compound	symmetry	case	functional	remark	result
InLi2Pt	F-43m	averaged over orientations, single crystal with fully diffuse surfaces	PBEsol + a Boltzmann size-effect model	not checked against measurements; its bulk resistivity comes from a calculation that missed its lab check	resistivity at 295 K for a film thickness of 5 nm 17.4 uOhm cm; resistivity at 295 K for a film thickness of 10 nm 13.1 uOhm cm; resistivity at 295 K for a film thickness of 20 nm 10.8 uOhm cm; resistivity at 295 K for a film thickness of 50 nm 9.47 uOhm cm
heavily Al-doped Si3Ge (P-4m2) with 0.694% substitution on the Si sublattice (2.5×10²⁰ cm⁻³)	-	ordered alloy, periodic array of neutral dopants, site beside 2 Si and 2 Ge, at the undoped r2SCAN lattice, site symmetry mm2, no spin-orbit coupling	r²SCAN	not checked against measurements; another form is close in energy, and other methods may prefer it	dopant scattering strength for holes 0.08 eV from the band edge at scattering vector 0.40 Å⁻¹, as rms matrix element times cell volume 200 eV Å³
wurtzite GaN	P63mc	Si on N's site, charge -1, C3v symmetry, local vibrational mode: the highest of 2, 2-fold degenerate, in a phonon gap	r²SCAN	its lab check passed, but had no case like this	harmonic vibrational wavenumber 517 cm⁻¹; harmonic mode frequency computed with fewer finite displacements for comparison across exchange-correlation functionals 520 cm⁻¹; wavenumber ν̃ in the harmonic approximation (Si-30 replacing Si-28 on the defect's Si site) 506 cm⁻¹
rhombohedral Bi2Te3	R-3m	B_Bi	HSE06	a further charge may be stable; this method missed its lab check	single stable charge state of the dopant 0.00 e
B2 PdCu	Pm-3m	-	r2SCAN + SOC + Boltzmann transport	the same calculation in r2SCAN missed its lab check	electron mean free path λ at 295 K, from the ρλ product and the phonon-limited resistivity 25.6 nm; electronic mean free path at 295 K, weighted by contribution to the current 33.7 nm
the reaction AlH2(N(CH3)3)* → AlH2* + N(CH3)3* on Al/Sc-terminated Al3Sc(111)	-	-	rev-vdW-DF2	-	d(Al–N) at the transition state for the bond being cleaved 3.46 Å; imaginary frequency of the transition state (magnitude, rigid slab) 50 cm⁻¹; total net Bader charge of the adsorbed species in the TS geometry -0.26 e; zero-point energy correction to the forward activation energy -0.07 eV
C penetration into Rh(110)	-	1.6 C atoms/nm², from its most stable site up to 2.15 Å deep to that 2.15 to 4.3 Å deep	BEEF-vdW on rescaled rev-vdW-DF2 geometries	-	overall energy barrier without zero-point correction 1.86 eV
Mo(110) with 0.9×10¹⁴ Cl/cm² on its terrace	-	etch step *MoCl2 + *Cl → MoCl3(g) (the Mo is an adatom, and takes Cl from the terrace), 1.12 nm² cell	rev-vdW-DF2//r2SCAN+rVV10	not checked against measurements	ΔE_reaction (product adsorbed, most stable form found) 0.71 eV
(OH + H)/Si(100)-(2×1) with one pair on every dimer and all pairs oriented alike along the row	-	band of the O-H stretch of OH bonded to Si (2 modes per cell) at the reacting site before the step O-H* + Hf(NEtMe)4 → O-Hf(NEtMe)3* + HNEtMe, 1.2 nm² cell	GGA-PBEsol	-	intensity-weighted average harmonic wavenumber 3675 cm⁻¹
amorphous oxide of In and Zn in the atomic ratio 1:5	-	O atom (bonded to 4 Zn; 3.97 Å from the defect) at an O vacancy (charge 0; the missing O was bonded to 4 Zn; nearest metals Zn at 1.7 Å, Zn at 1.9 Å, Zn at 2.1 Å, Zn at 2.8 Å and Zn at 2.9 Å)	LAK on r2SCAN geometries	such values missed their lab check; a learned potential made the glass; it may ionize in a larger cell	¹⁷O quadrupole coupling C_Q (eQV_zz/h) 1.82 MHz
an O vacancy near the interface of amorphous HfO2 on amorphous In3GaZn2O8	-	0.5 Å into the amorphous In3GaZn2O8 from interface 1, at a site bonded to 1 Ga + 1 Hf + 1 Zn	HSE06	one site in one model; a metastable level; this method missed its lab check	vertical transition level relative to the a-In3GaZn2O8 valence band maximum, q = +1 → 0 2.41 eV; E_relax after vertical transition (+1 → 0) 1.26 eV; vertical transition level relative to the a-In3GaZn2O8 valence band maximum, q = 0 → +1 0.03 eV; E_relax after vertical transition (0 → +1) 1.13 eV; ΔQ (+1/0) 4.5 amu^½ Å
the gas-phase dissociative electron attachment e⁻ + SnCl3(NHMe) → SnCl2(NHMe) + Cl⁻	-	-	ωB97M-V//ωB97X-D3(BJ)	not checked against measurements	thermochemical threshold at 0 K -0.03 eV
gaseous GaMe(NC4H8)	-	name: methyl(pyrrolidino)gallium	ωB97M-V//ωB97X-D3(BJ)	not checked against measurements	adiabatic ionization energy 5.93 eV
W/o-Hf0.5Zr0.5O2/W stack in short circuit ((001)-oriented Pca2_1 film, (110)-oriented metal)	-	8 cation planes thick, ordered alloy, bcc W strained to fit the film, abrupt single-domain model, polarization counted from cubic fluorite, with 1 O removed for each outermost cation at its top interface, polarized toward the top interface	PBEsol with a finer k-mesh on r2SCAN+rVV10 geometries	not checked against measurements; includes any change in the interface's reconstruction	uncorrected reaction energy for oxygen loss from the stoichiometric interface, referred to O2 at 0 K 4.60 eV per O removed
polar orthorhombic HfO2 (space group Pca2_1) with 6.25% of the cations replaced by Al and 6.25% by Nb	-	stress-free, one quasi-random Hf28Al2Nb2O64 cell	LDA	not checked against measurements	a-axis length 5.179 Å; cell length b 4.941 Å; c-axis lattice constant 4.975 Å
P21/c-phase ZrO2 doped with lanthanum (6.25% of cations), with oxygen vacancies on 1.56% of oxygen sites for charge compensation and on another 3.12% without compensation	-	stress-free, one quasi-random Zr30La2O61 cell	r²SCAN	not checked against measurements	tr(ε^S)/3 (static, relative) 21.5; ⟨ε∞⟩ 5.47; lowest principal low-frequency permittivity at constant strain, electronic plus ionic 17.8; intermediate principal component of the static permittivity tensor (clamped) 22.4; highest principal component of the static clamped-strain permittivity 24.4
gas-phase reaction Ru(chd)(CO)2 + Si(OH)3(Si(OH)3) → Ru(Si(OH)3)2(chd)(CO)2	-	second reactant: a molecular model of an oxygen vacancy, which is an Si-Si bond; surface modeled: silica; chd: 1,3-cyclohexadiene	ωB97X-D3(BJ)	-	q(Ru) (Hirshfeld, reactant 1) 0.30 e; reacting Si–Si bond distance in reactant 2 2.32 Å; Mayer bond order for the Si-Si bond of the second reactant that undergoes reaction 0.88; Hirshfeld stockholder charge on the Si atom where the second reactant reacts 0.42 e
perovskite phase of GdScO3	-	(001) film at +1% biaxial strain, space group P21/m, pseudocubic axes a ≤ b	LDA	not checked against measurements	unit-cell dimension a 3.943 Å; unit-cell dimension b 3.943 Å; c lattice parameter 3.878 Å; volume per f.u. 60.21 Å^3; mean angle subtended at a shared anion by adjacent octahedral cations 141.1 degrees; maximum deviation of the cell angles from 90° 3.0 degrees
amorphous Al2O3 with 7.2 OH/nm²	-	MoCl5 adsorbed on a full inhibitor layer of isopropanol (bound by iPrOH + OH* → C3H7O* + H2O; 3.6 per nm²), less one molecule per cell,, 1.11 nm² cell, gas at 10 Pa	transition-state theory on optB88-vdW//r2SCAN+rVV10	not checked against measurements; one patch of a glass that a learned potential made; the slab has a lower form; with estimated vibrations	log10(θ) at adsorption-desorption equilibrium for the intact molecule, 400 °C, reactions ignored -7.7
wurtzite Al0.83Sc0.17N containing 8.33 at.% indium relative to total cations	-	stress-free, one quasi-random Al36Sc8In4N48 cell, uniform polarization reversal through the layered hexagonal structure	LDA	the same calculation in r2SCAN+rVV10 missed its lab check; real films switch at far lower fields	intrinsic coercive field from the maximum slope of the switching path, forward 20.1 MV/cm; intrinsic coercive field from the maximum slope of the switching path, backward 19.8 MV/cm
amorphous Ga2O3 (a-Ga2O3)	-	O atom (bonded to 3 Ga; 2.89 Å from the defect) at an O vacancy holding two H (charge +2; as one H on metal and a hydroxyl; the missing O was bonded to 3 Ga; nearest metals Ga at 1.8 Å, Ga at 1.9 Å, Ga at 2.2 Å, Ga at 2.8 Å and Ga at 2.9 Å)	r²SCAN	such values missed their lab check; a learned potential made the glass	¹⁷O quadrupole coupling C_Q (eQV_zz/h) 5.43 MHz; electric-field-gradient (EFG) asymmetry η 0.63
reaction CHCHCHCHCC* + O* → CCHCHCHCC* + OH* on the Cu(111) surface	-	-	r2SCAN+rVV10//rev-vdW-DF2	the same calculation in rev-vdW-DF2 missed its lab check	Ea relative to separately adsorbed reactants 0.97 eV
H⁻ formation from gas-phase Ge2H6⁻ by neutral loss of GeH2(GeH3)	-	-	ωB97M-V//ωB97X-D3(BJ)	not checked against measurements; the ion is at best metastable	energy change on dissociation at 0 K 2.44 eV
one W atom on free-standing monolayer 1H-MoSe2 with one Se vacancy in the upper face	-	where it lands from below	r2SCAN+rVV10	-	QTAIM charge of W 0.87 e; minimum W–Mo separation 2.28 Å; minimum W–Se separation 2.38 Å
atomic Br adsorbed on bare NiSi(010), in the setting Pnma, whose b is the shortest axis	-	coverage 0.89 per nm²	r2SCAN+rVV10	the thin slab distorts; the surface is metastable, as it has a lower form	net QTAIM charge of the adsorbate -0.69 e; ΔWF on adsorption 0.14 eV; magnitude of the net Hirshfeld spin moment on the adsorbate 0.00 μB
p(2×2)-O/Ir(111) (0.25 ML, fcc hollow)	-	Sn atom (bonded to 4 N, and to O and Ir of the surface) of intact adsorbed Sn(NMe2)4, coverage 0.98 per nm²	PBEsol ΔSCF on r2SCAN+rVV10 geometries	not checked against measurements; partly dissociated, with a bond stretched by over 18%	core-level Sn 3d5/2 binding-energy shift (relative to Sn bonded to 4 N in gaseous Sn(NMe2)4, after adding the adsorbate-free surface's work function) -0.37 eV
gas-phase dissociation Si(OtBu)⁻ → Si + OtBu⁻	-	-	ωB97M-V//ωB97X-D3(BJ)	not checked against measurements	energy change on dissociation at 0 K 3.16 eV
TiN(100) (clean surface)	-	bis(tert-butylimido)bis(dimethylamido)molybdenum adsorbed on a full inhibitor layer of ethanol (bound by EtOH → C2H5O* + ½ H2; 6.7 per nm²), less one molecule per cell,, 1.78 nm² cell	rev-vdW-DF2//r2SCAN+rVV10	not checked against measurements	E_ads of the molecule (negative = bound) -0.56 eV
non-crystalline In–Ga–Zn oxide with [In]:[Ga]:[Zn] = 4:1:1	-	In atom (bonded to 6 O; 3.74 Å from the defect) at interstitial H (charge -1; as a hydroxyl; nearest metals Ga at 2.5 Å, In at 2.6 Å, In at 2.7 Å, Ga at 2.8 Å and In at 3.1 Å)	LAK on r2SCAN geometries	such values missed their lab check, which had only other elements; a learned potential made the glass; metals trap two of the electrons, and in HSE06 such forms are almost never as stable as charge +1; includes a lasting rearrangement of the glass	C_Q (e²qQ/h) of ¹¹⁵In 151 MHz
the aqueous oxidation of the Si-Si bond of SiH2(SiH3)-SiH3 (a cluster model of silicon) by H2O2 with NH3	-	3 further explicit waters, etchant at 1 mol/L, its parts already together, an alternative to the lowest path found, one-step oxidation	r2SCAN-D4/SMD//B3LYP-D4	this method missed its lab check	Gibbs free energy barrier at 25 °C (largest rise from the reactants or any preceding minimum) 54.9 kJ mol⁻¹
amorphous oxide of In and Ga in the atomic ratio 1:1	-	O atom (neighbours Ga at 2.11 Å (which has 5 O), In at 2.11 Å (6 O), In at 2.22 Å (5 O), In at 2.28 Å (7 O)), defect-free, quenched sample 4, 1 eV broadening, energy scale calibrated to ZnO's measured peak	r2SCAN with a full core hole	not checked against measurements; a learned potential made the glass	peak absorption cross section at the oxygen K edge (1st peak out of 2) 1.21 Mb; O K-edge XANES peak height (absolute cross section, 2nd of 2 peaks) 1.01 Mb
regular Si-O bond near the a-SiO2/a-InGaZnO4 interface	-	0.1 Å into the amorphous InGaZnO4 from interface 2, total charge 0, reaction: Si-O + H2O → Si-OH + H-O	HSE06 + transition-state theory with a kT/h prefactor	one path at one site in one model; the products have a lower arrangement; not checked against measurements	log10(k_rev/s⁻¹) with zero-point energy correction at 125 °C 0.5; log10(k_rev/s⁻¹) with zero-point energy correction at 400 °C 5.8